[ωB97M-V/SMD//B3LYP-D4 with 12 explicit outer waters] aqueous species Ce(C5H7O2)(OH)(H2O)5⁺, dodecahedral, doublet, ligand bound by 2 carbonyl O; ligand, in any protonation state: acetylacetonate: total intrinsic atomic orbital (IAO) charge on the outer waters = 0.07 e
[r²SCAN+rVV10] hydrogenated amorphous silicon carbonitride (SiCN:H) with 39% H (modelled as Si36N22C28H54), reaction Si-H + HCl → Si-Cl + H2 of one molecule with one Si-H bond, at one 1.49 Å bond picked as typical, with the attacked Si bonded to 2 H and 2 C, and the leaving H to 1 Si (remark: this method missed its lab check on reaction energies; the glass is a bond-switching model): Gibbs energy of reaction ΔrG (25 °C, by-product as a free gas, all partial pressures 1 bar) = -0.92 eV, Gibbs energy of reaction ΔrG (400 °C, by-product as a free gas, all partial pressures 1 bar) = -0.82 eV, Gibbs energy of reaction ΔrG (900 °C, by-product as a free gas, all partial pressures 1 bar) = -0.72 eV
[PBEsol] 4H-SiC, Mg on the C site, 4H, C k site, neutral charge state, off-site Mg (interstitial–vacancy-like) (remark: from a small supercell, whose images affect the defect strongly): on-site spring constant k_min of magnesium in the most compliant direction = 14.5 eV/Å², on-site force constant of Mg along the intermediate principal axis = 21.2 eV/Å², largest eigenvalue of the on-site force-constant matrix of Mg = 21.3 eV/Å²
[r²SCAN+rVV10] HfCl4 on aminated m-HfO2(001) with 3.8 nm⁻² of bridging NH2 and 3.8 nm⁻² of bridging OH, adsorbed without dissociation, 0.95/nm² (remark: the surface is metastable, as it has a lower form): deformation energy of the substrate = 0.99 eV, adsorbate distortion energy = 1.51 eV, interaction energy of adsorbate and substrate frozen in their adsorbed geometries = -4.91 eV, adsorption energy contribution from nonlocal vdW correlation = -0.62 eV, adsorption ΔZPE = 0.03 eV, ω_max of the adsorbate (harmonic) = 365 cm⁻¹
[r2SCAN] amorphous indium gallium zinc oxide with an atomic ratio of In:Ga:Zn = 5:1:3, O atom (bonded to 4 In; 3.16 Å from the defect) at an O vacancy holding one H (charge +1; as H on metal; the missing O was bonded to 3 In and 1 Zn; nearest metals In at 2.0 Å, In at 2.2 Å, Zn at 2.2 Å, In at 2.7 Å and In at 3.5 Å) (remark: such values missed their lab check; a learned potential made the glass; the sign means little, as η is near 1): C_Q (e²qQ/h) of ¹⁷O = -1.27 MHz, asymmetry parameter η of the electric field gradient tensor = 0.93
[r²SCAN+rVV10] isolated slab of 6 cation layers cleaved from bulk brookite TiO2 parallel to (001), hkl in the 9.2 × 5.4 × 5.1 Å cell setting, 2 NH3/50 Å² adsorbed on each face: [E(slab + n NH3) − E(bare slab) − n E(NH3)]/n = -1.273 eV
[ωB97M-V//ωB97X-D3(BJ)] gas-phase reaction MgBr(OH)⁻ → Mg(OH) + Br⁻ (remark: not checked against measurements): energy of dissociation at 0 K = 1.57 eV
[DD-r²SCAN] zincblende GaP (#216), Tc on the Ga site, spin magnetic moments of 0 and 1 μB in charge states 0 and -1, respectively (remark: such barriers missed their lab check, and real ones can be far lower): Marcus barrier for electron capture in charge state 0 = 0.28 eV
[r²SCAN on r²SCAN+rVV10 geometries] bare W(110), C atom (in C6H15NSi; bonded to 2 H and C, and to 2 W of the surface) of reacted SiH3(NiPr2) (split into C6H16NSi (on W) and H (on W)), coverage 0.88 per nm² (remark: other products may be lower): ground-state QTAIM charge of C = -0.42 e, net Bader charge of the core-ionized carbon atom, core-hole charge included = -1.16 e, Bader electrons gained by the adsorbate upon core-hole creation (overestimates the charge transfer) = 0.64
[HISS] interstitial H in amorphous In2O3 (remark: a learned potential made the glass; not checked against measurements): std. dev. among sites of the +1/-1 transition energy level (only hydride sites kept for q = -1) = 0.20 eV
[r2SCAN] Mg2Ni3Si Laves phase (remark: not checked against measurements): AFS (sum of spin-up and spin-down) = 18.8 Å⁻², average Fermi velocity = 4.68 ×10⁵ m/s, density of states at the Fermi level = 0.388 states/(eV atom)
[HSE06 ΔSCF on r²SCAN+rVV10 geometries] amorphous Al2O3 with 7.2 OH groups/nm², N atom (bonded to 2 C and Mo) of intact adsorbed Mo(NMe2)4, adsorbed at an areal density of 0.90/nm² (remark: not checked against measurements; one small patch, and a learned potential made the glass; the surface is metastable, as it has a lower form; at best metastable, as a reacted form is lower): core-level N 1s binding-energy shift (relative to N bonded to 2 C and Mo in gaseous Mo(NMe2)4) = 0.88 eV
[r²SCAN+rVV10] HfO2 (polar orthorhombic Pca2₁) doped with Cd on 9.38% of the cation sublattice and charge-balanced by vacancies on 4.69% of O sites, fully relaxed, one Hf29Cd3O61 SQS, uniform switching through the tetragonal P4_2/nmc structure (remark: not checked against measurements; the tetragonal structure is distorted; the reversed state isn't stable): barrier to the t-phase = 25.9 meV per formula unit
[rev-vdW-DF2//r²SCAN+rVV10] initially bare m-ZrO2(-111) after substitution of 6.8 O/nm² by 2 Cl per O removed, 1.33 nm² slab cell (remark: a rebuilt layer, which a real surface needn't reach): vacuum level offset between the modified and unmodified surfaces (modified minus unmodified), referenced to the bulk-like region of the slab = 1.39 eV
[r²SCAN+rVV10] chlorine-passivated Si(100)-2×1 surface with one chlorine atom on each dimer atom, etch step (*Si)2(*SiCl)Si• + ClF3(g) → (*Si)2(*SiCl)SiF + ClF2(g) (the dangling bond taking F from ClF3), A_cell = 1.18 nm² (remark: not checked against measurements; a structure isn't fully relaxed; other bonds change too): E(separated products) − E(separated reactants) = -3.68 eV, desorption energy E_des of the volatile product = 2.42 eV
[r²SCAN+rVV10] wz-GaN:Zn,Ti with 12.5% Zn and 12.5% Ti as percentages of all cation sites, σ = 0, monodomain, single SQS configuration, Ga36Zn6Ti6N48 (remark: not checked against measurements): second-order elastic constant C11 = 325 GPa, second-order elastic constant C12 = 140 GPa, second-order elastic constant C13 = 111 GPa, second-order elastic constant C33 = 332 GPa, second-order elastic constant C44 = 83 GPa
[HSE06] V_O + 2 H near the a-HfO2/a-InGaZn4O7 interface, 1.0 Å from interface 1 on the amorphous HfO2 side (remark: one site in one model; one charge is only metastable; a nearby site is lower; a lower state of another sort isn't counted; this method missed its lab check): (+2/+1) charge transition level above the a-InGaZn4O7 VBM = 4.74 eV
[ωB97M-V//ωB97X-D3(BJ)] gas-phase dissociation Te(tBu)F → Te(tBu) + F (remark: not checked against measurements): D_0 = 3.61 eV
[r²SCAN+rVV10] Cu_3 on α-cristobalite SiO2(101) with 4.9 Cl/nm², prior to any reaction with the substrate (remark: this method missed its lab check; the flat form may be barely stable, or a saddle): energy of the heaped or upright form less the flat-lying form = -0.64 eV
[scalar-relativistic PBE0] isolated system of one neutral antimony atom and one neutral xenon atom, lowest-energy state found, with respect to the isolated atoms (remark: not checked against measurements): two-body interaction energy at 1.4 Å separation = 72.02 eV, two-body interaction energy at 1.5 Å separation = 51.16 eV, two-body interaction energy at 1.6 Å separation = 36.39 eV, two-body interaction energy at 1.8 Å separation = 18.35 eV, two-body interaction energy at 2 Å separation = 9.270 eV, two-body interaction energy at 2.2 Å separation = 4.801 eV
[r²SCAN+rVV10] pristine (100) surface of TiN, reaction [C5H7O2]* + Mo(MeCp)(CO)2(NO) → [C5H7O2]Mo(MeCp)(CO)(NO)* + CO (Mo(MeCp)(CO)2(NO) = dicarbonyl(methylcyclopentadienyl)(nitrosyl)molybdenum) at a full inhibitor layer of acetylacetone (enol) (bound by Hacac → C5H7O2* + ½ H2; 3.4 per nm²), in-plane cell area 1.78 nm² (remark: not checked against measurements; from a constrained structure, not a true saddle): energy of the transition state with respect to the separated reactants = 3.25 eV
[r²SCAN+rVV10] biaxially strained (+1.5%) clean Ge(001)-(2×1), reaction Si2H6(g) → Si2H5* + H* (dissociative adsorption) at the two atoms of one dimer (bare Ge and bare Ge), in-plane supercell area 2.64 nm² (remark: this method missed its lab check on barriers): Ea from the adsorbed state = 0.46 eV, ETS − E(separated reactants) = -0.09 eV, reverse barrier = 1.71 eV, effective energy barrier (largest climb from any state to any later state on the path) = 0.46 eV
[r2SCAN] amorphous In-Ga-Zn oxide (In:Ga:Zn = 1:4:1), Ga atom (with a share of the trapped electrons; neighbours O at 1.86 and 1.94 Å; H at 2.15 Å; nearest metal Zn at 2.40 Å; 2.15 Å from the defect) at an O vacancy holding one H (charge -1; as H on metal; the missing O was bonded to 3 Ga; nearest metals Ga at 1.8 Å, Ga at 2.2 Å, Ga at 2.4 Å, Ga at 2.8 Å and Zn at 3.2 Å) (remark: a learned potential made the glass; it may ionize in a larger cell; metals trap two of the electrons, and in HSE06 such forms are almost never as stable as charge +1): increase in s-electron count within the atomic sphere relative to the same atom without the defect = 0.27
[r²SCAN-D4//ωB97X-D3(BJ)] gas-phase dissociative electron attachment e⁻ + CoCp(CO)(NH3) → CoCp(NH3)⁻ (as loosely held pieces) + CO (remark: not checked against measurements; a ground state's spin is unsure; a structure keeps a stray imaginary mode): thermochemical threshold Eth(0 K) = 2.04 eV